We ran DFT (PBEsol) on Ta8Ru3In [#123] and found that its softest optical mode frequency at q = 0 (negative if unstable) is 42.86 cm⁻¹.
When Na2ZnBr2I2 [P1] is calculated with DFT (PBEsol), the softest optical mode frequency at q = 0 (negative if unstable) is 28.72 cm⁻¹, the ⟨ε∞⟩ is 3.092 and the zero-frequency electronic refractive index (directional average) is 1.758.
We ran EAM (force field) on Ta3Mo5 [#123] and found that its softest optical mode frequency at q = 0 (negative if unstable) is 66.69 cm⁻¹.
We ran r2SCAN meta-GGA on Cd4ZnSeTe4 [#8] and found that its softest optical mode frequency at q = 0 (negative if unstable) is 32.81 cm⁻¹.
When Au5Cu3 [#107] is calculated with HSE03, the softest optical mode frequency at q = 0 (negative if unstable) is 54.85 cm⁻¹.
When HfTiZr4Si4 [#83] is calculated with PET-OMat-S (machine-learned potential), the softest optical mode frequency at q = 0 (negative if unstable) is 108.7 cm⁻¹.
When Rb2CaMgSb2 [#115] is calculated with PET-MAD-S 1.6 (machine-learned potential), the softest optical mode frequency at q = 0 (negative if unstable) is 59.29 cm⁻¹.
When Cr4Cd2CAs [P-3m1] is calculated with PET-OMat-S (machine-learned potential) (remark: not the ground state; doubtful: it relaxed to a cell whose proportions differ from the given one's by over 8%), the softest optical mode frequency at q = 0 (negative if unstable) is 54.08 cm⁻¹.
We ran MACE-MPA-0 (machine-learned potential) on Fe2Ru5Si [#55] (remark: not the ground state) and found that its softest optical mode frequency at q = 0 (negative if unstable) is 39.99 cm⁻¹.
We ran GFN1-xTB (tight binding) on 4H-Ge (+4.5% shear, axes [0001] and [11-20]) and found that its softest optical mode frequency at q = 0 (negative if unstable) is 41.56 cm⁻¹.
We ran DFT (PBEsol) on Zr4NbC4 [#87] and found that its softest optical mode frequency at q = 0 (negative if unstable) is 177.2 cm⁻¹.
We ran r2SCAN+D3(BJ) on CS2 [#136] (4 GPa) and found that its softest optical mode frequency at q = 0 (negative if unstable) is 91.93 cm⁻¹.
When Ag3O2 [#166] is calculated with DFT (PBEsol), the softest optical mode frequency at q = 0 (negative if unstable) is 98.05 cm⁻¹.
We ran DFT (PBEsol) on SrMg2Hg2 [#139] and found that its softest optical mode frequency at q = 0 (negative if unstable) is 49.47 cm⁻¹.
When Na2H11PO8 [Pmn21] (+1.5% uniaxial strain along [100]) is calculated with r2SCAN+D3(BJ), the softest optical mode frequency at q = 0 (negative if unstable) is 55.38 cm⁻¹.
When PtNi2CuCo4 [P4mm] is calculated with DFT (PBEsol), the softest optical mode frequency at q = 0 (negative if unstable) is 72.72 cm⁻¹.
We ran MACE-MPA-0 (machine-learned potential) on Mg6Rh8ZnCd [#65] and found that its softest optical mode frequency at q = 0 (negative if unstable) is 54.89 cm⁻¹.
We ran r2SCAN meta-GGA on In3GaP4 [Amm2] (+1.5% biaxial strain in the (001) plane) and found that its softest optical mode frequency at q = 0 (negative if unstable) is 56.79 cm⁻¹.
We ran PET-MAD-S 1.6+D3(BJ) (machine-learned potential) on In3GaAs3Bi [#8] and found that its softest optical mode frequency at q = 0 (negative if unstable) is 31.61 cm⁻¹.
We ran SevenNet-l3i5 (machine-learned potential) on NiAu6In2 [#12] and found that its softest optical mode frequency at q = 0 (negative if unstable) is 30.98 cm⁻¹.
We ran PET-OMAD-S (machine-learned potential) on Ga2AlAs2P [#156] and found that its softest optical mode frequency at q = 0 (negative if unstable) is 36.78 cm⁻¹.
We ran r2SCAN meta-GGA on LiSc4Ru2 [#166] and found that its softest optical mode frequency at q = 0 (negative if unstable) is 93.14 cm⁻¹.
When Y3CuO6 [P-1] is calculated with DFT (PBEsol), the softest optical mode frequency at q = 0 (negative if unstable) is 92.23 cm⁻¹.
When Y2ScGaN4 [#119] is calculated with PET-MAD-S 1.6 (machine-learned potential), the softest optical mode frequency at q = 0 (negative if unstable) is -208.5 cm⁻¹.
We ran r2SCAN meta-GGA on Gd3Si7 [#65] and found that its softest optical mode frequency at q = 0 (negative if unstable) is -107.5 cm⁻¹.
We ran MACE-MPA-0 (machine-learned potential) on MnPd5 [#65] and found that its softest optical mode frequency at q = 0 (negative if unstable) is 107.2 cm⁻¹.
When Zr2MoGe2 [#127] is calculated with DFT (PBEsol), the softest optical mode frequency at q = 0 (negative if unstable) is 77.10 cm⁻¹.
We ran MACE-MPA-0 (machine-learned potential) on Ta11Mo [#65] and found that its softest optical mode frequency at q = 0 (negative if unstable) is 74.80 cm⁻¹.
When CoPd2 [#62] is calculated with PET-OMat-S (machine-learned potential), the softest optical mode frequency at q = 0 (negative if unstable) is 69.91 cm⁻¹.
We ran SevenNet-0 (machine-learned potential) on Zn3Se2Te [#156] and found that its softest optical mode frequency at q = 0 (negative if unstable) is 38.51 cm⁻¹.
When Nb3Ag2 [#194] is calculated with HSE06 hybrid DFT, the softest optical mode frequency at q = 0 (negative if unstable) is -30.87 cm⁻¹.
When Ir7Hg [#225] is calculated with DFT (PBEsol), the softest optical mode frequency at q = 0 (negative if unstable) is 59.15 cm⁻¹.